First-principles data

At the DFT (r2SCAN) level, Au-197 Moessbauer spectrometry of PaRu<sub>2</sub>Au [P4/mmm, #123] shows a quadrupole splitting (Au) of -1.04 mm/s, a field gradient Vzz (Au) of -9.82 ×10²¹ V/m² and a field gradient's asymmetry (Au) of 0.00.
At the r2SCAN+SOC level, LaCo<sub>2</sub>GeP [I4mm, #107] shows an orbital moments (spins along c, P) of 0.002 μB and an orbital moments (spins along a, P) of 0.001 μB.
According to DFT (r2SCAN), BaAuZn<sub>2</sub>Ga [Imm2, #44] has a quadrupole coupling size (Au) of 377 MHz and a highest NQR line (Au) of 195 MHz.
According to DFT (r2SCAN), Sr<sub>5</sub>O(PO<sub>4</sub>)<sub>3</sub> [P6<sub>3</sub>/m, #176] (at 300 K) has a lattice thermal conductivity within one 100 nm grain (a) of 1.0 W/(m K), a lattice thermal conductivity within one 100 nm grain (b) of 1.0 W/(m K) and a lattice thermal conductivity within one 100 nm grain (c) of 1.2 W/(m K).